crystal	symmetry	system	theory	remark	result
GeSi8C	Cm, #8	Va_C^{0}, calculated in a cell of 60 atoms	r2SCAN meta-GGA	-	mean outward shift of the defect site's first shell of neighbours -0.106 Å; largest shift of a host atom 0.884 Å
La2Ir4GaAs3	P-4m2, #115	Va_La^{0}, calculated in a cell of 30 atoms	r2SCAN meta-GGA	-	mean outward shift of the defect site's first shell of neighbours -0.022 Å; largest shift of a host atom 0.105 Å
La2Rh4InSn3	P-4m2	neutral In-on-Sn antisite (4-fold site), 30-atom cell	r2SCAN meta-GGA	-	mean outward shift of the defect site's first shell of neighbours 0.033 Å; largest shift of a host atom 0.042 Å
CsKZnSn	Ama2, #40	Va_Cs^{0}, calculated in a cell of 32 atoms	r2SCAN meta-GGA	-	mean outward shift of the defect site's first shell of neighbours -0.305 Å; largest shift of a host atom 2.843 Å
HfTiInN	P-3m1	neutral N vacancy (next to 6 Ti), 32-atom cell	r2SCAN meta-GGA	-	mean outward shift of the defect site's first shell of neighbours 0.076 Å; largest shift of a host atom 0.079 Å
Ca8Pt5Au	I-4, #82	Va_Ca^{0} (site 1 of 2), calculated in a cell of 28 atoms	r2SCAN meta-GGA	doubtful: the result may have an error that comes from the set-up or the analysis	mean outward shift of the defect site's first shell of neighbours 0.021 Å
In4GaAl3Sb8	P1	neutral Sb vacancy (site 5 of 8), 32-atom cell	DFT (PBEsol)	-	mean outward shift of the defect site's first shell of neighbours -0.536 Å; largest shift of a host atom 0.832 Å
CdSnZn2O4	Pm, #6	Zn_Sn^{0}, calculated in a cell of 32 atoms	r2SCAN+D3(BJ)	doubtful: a label or description may not fit the structure that was computed	mean outward shift of the defect site's first shell of neighbours 0.073 Å; largest shift of a host atom 0.331 Å